Computed values

crystal; system; method; remark; result
arsenic dangling bond backed by two Ga atoms and one As atom, near an Al₂O₃/GaAs(001) (As-terminated) interface; 1.6 Å into the GaAs from interface 2, the lower As-terminated (001) face of GaAs against Al2O3, total charge 0, reaction: As-H + H2O → As-OH + H2; r2SCAN; "one path at one site in one model; a route with other bond changes is lower; an end point may not be fully relaxed; more than one step, with one saddle converged; a lower spin state wasn't relaxed; not checked against measurements"; energy of the transition state relative to the neutral passivated site alone and H2O in the gas 1.83 eV
SiO₂ on (001)-oriented Si; Si dangling bond (backed by three Si, a centre of the Pb family) near the interface, 0.9 Å into the Si from interface 1, total charge 0, reaction: Si-H + H2O → Si-OH + H2; r2SCAN; "one path at one site in one model; not checked against measurements"; "energy of the transition state relative to the neutral passivated site alone and H2O in the gas 1.47 eV; energy of the final state relative to the neutral passivated site alone and H2O in the gas -0.51 eV"